DFT results

At the r2SCAN+rVV10 level, CsScSnI6 (P312) shows a ΔEf of -1.18 eV per atom.
At the r2SCAN meta-GGA level, TaVMoFe (F-43m) shows a free-carrier plasma frequency of 4.86 eV, an rms band velocity at the Fermi level of 4.93 ×10⁵ m/s, an interconnect figure of merit ρλ of 10.9 ×10⁻¹⁶ Ω m² and a transport spin polarization Pt of -6 %.
At the r2SCAN + SOC level, rhombohedral CaTl₃Rb₃Br₈ (R3̄m) shows a valence-band spin-splitting energy of 0.00 meV, a valence-band spin-splitting coefficient α of 0.00 eV Å, a spin splitting of the conduction band of 0.00 meV and a conduction-band spin-splitting coefficient α of 0.00 eV Å.
At the r2SCAN meta-GGA level, tetragonal Al₃Hf₂ (P4/m) shows a CIE 1976 lightness of 78, a CIELAB red-green coordinate a* of 0.00, a CIELAB yellow-blue coordinate b* of 3 and a CIELAB chroma C* of 3.
According to r2SCAN meta-GGA, monoclinic NbHf (P2₁/m) has a bandwidth of hyperbolic dispersion of 0.00 eV and a mean ε2 over 800–2500 nm (interband only, no Drude term) of 57.
According to r2SCAN+rVV10, tetragonal ZnBaSb₂ (P4/nmm) has a ΔEf of -0.75 eV per atom.
According to r2SCAN+rVV10, LiGa(NH2)4 (P21/c) has an electron band mass of 0.47 m₀.
At the r2SCAN meta-GGA level, orthorhombic Pt₁₄RhMn (Amm2) shows a mean atomic volume of 15.2 Å³/atom.
At the r2SCAN meta-GGA level, trigonal Cr₂MgSrO₈ (P3̄m1) shows a dNN(Cr–O) of 1.62 angstrom, a dNN(Mg–O) of 2.05 angstrom and a dNN(Sr–O) of 2.62 angstrom.
According to r2SCAN meta-GGA, rhombohedral Al₃LaGe₃ (R3̄) has a mean atomic volume of 23.5 Å³/atom.
According to r2SCAN+U, orthorhombic OsMn₂BiO₈ (Cmmm) has a Vzz at the Bi nucleus of 44.0 ×10²¹ V/m², a bismuth electric field gradient (EFG) asymmetry parameter of 0.94, a magnitude of CQ(Bi) of 449 MHz, a highest Bi NQR frequency of 69.3 MHz, a Vzz at the Mn nucleus of -1.97 ×10²¹ V/m² and a manganese electric field gradient (EFG) asymmetry parameter of 0.10.
At the r2SCAN+rVV10 level, BaMgMnTe3 (Cmcm) shows an effective mass of electrons along the crystallographic a axis of 0.39 m₀, a b-axis electron effective mass of 0.73 m₀ and a me* along c of 0.77 m₀.
According to HSE06 hybrid DFT, orthorhombic calcium metatantalate has a computed VBM–CBM gap of 5.15 eV. Experimentally, CaTa2O6 (phase not stated) has a band gap of 4.0 eV.
At the r2SCAN + SOC level, hexagonal LiNaO₂ (P6₃/mmc) shows a valence-band spin-splitting energy of 0.00 meV, a valence-band spin-splitting coefficient α of 0.00 eV Å, a spin splitting of the conduction band of 0.00 meV and a conduction-band spin-splitting coefficient α of 0.00 eV Å.
At the r2SCAN meta-GGA level, orthorhombic AuAgLa (Pmma) shows an Im ε_inter at ħω = 0.5 eV of 68, an Im ε_inter at ħω = 0.75 eV of 47, an Im ε_inter at ħω = 1 eV of 39, an Im ε_inter at ħω = 1.25 eV of 31, an Im ε_inter at ħω = 1.5 eV of 18 and an Im ε_inter at ħω = 2 eV of 7.9.
According to r2SCAN+rVV10, NaYCl4 (P2/c) has a splitting of the top two valence bands of 0.06 eV.